{"compound": "germanium (space group Fd-3m) substitutionally doped with carbon to 8.1×10²⁰ atoms/cm³ (1.85 atomic percent)", "system": "periodic charge-neutral doping, pristine r2SCAN lattice constants, SOC not included, using the L-valley conduction band edge", "method": "DFT-r2SCAN", "remark": "not checked against measurements; the doped cell is a semimetal", "doping-induced valence band edge shift (aligned at the host cores) [eV]": -0.019, "Bloch spectral weight of the VB edge [%]": 97, "fraction of the valence band edge state on carbon [%]": 1.2, "CBM energy of the doped crystal relative to the pristine CBM, after alignment at the host cores [eV]": -0.230, "fraction of spectral weight preserved at the conduction band edge [%]": 72, "C character of the CBM [%]": 6.5}
{"compound": "Ta-substituted 2H-MoS2 (P63/mmc, 4.17% of Mo replaced, N_Ta = 7.7×10²⁰ cm⁻³)", "system": "layered bulk, neutral dopants in a periodic supercell, undoped r2SCAN+rVV10 lattice parameters, without SOC", "method": "HSE06 on r2SCAN+rVV10 geometries", "remark": "not checked against measurements", "doping-induced valence band edge shift (aligned at the host cores) [eV]": 0.139, "Bloch spectral weight of the VB edge [%]": 96, "fraction of the valence band edge state on tantalum [%]": 2.4, "CBM energy of the doped crystal relative to the pristine CBM, after alignment at the host cores [eV]": 0.037, "fraction of spectral weight preserved at the conduction band edge [%]": 97, "Ta character of the CBM [%]": 0.3}
{"compound": "thallium-doped R3m InGaZnO4 with a dopant concentration of 1.4×10²¹ cm⁻³ (11.1% of the indium sites)", "system": "Ga and Zn on separate crystal planes, periodically arranged neutral dopants, cell fixed to the undoped r2SCAN one, spin-orbit interaction omitted", "method": "HSE06 on r2SCAN geometries", "remark": "not checked against measurements", "doping-induced valence band edge shift (aligned at the host cores) [eV]": 0.011, "Bloch spectral weight of the VB edge [%]": 98, "fraction of the valence band edge state on thallium [%]": 0.4, "CBM energy of the doped crystal relative to the pristine CBM, after alignment at the host cores [eV]": -0.128, "fraction of spectral weight preserved at the conduction band edge [%]": 98, "Tl character of the CBM [%]": 8.2}
{"compound": "InGaZnO4 (space group R3m) with 6.25% Tl substitution on the In sublattice (7.7×10²⁰ cm⁻³)", "system": "Ga and Zn on separate crystal planes, periodically arranged neutral dopants, cell fixed to the undoped r2SCAN one, spin-orbit interaction omitted", "method": "TASK on r2SCAN geometries", "remark": "not checked against measurements", "doping-induced valence band edge shift (aligned at the host cores) [eV]": 0.003, "Bloch spectral weight of the VB edge [%]": 100, "fraction of the valence band edge state on thallium [%]": 0.1, "CBM energy of the doped crystal relative to the pristine CBM, after alignment at the host cores [eV]": -0.138, "fraction of spectral weight preserved at the conduction band edge [%]": 95, "Tl character of the CBM [%]": 9.3}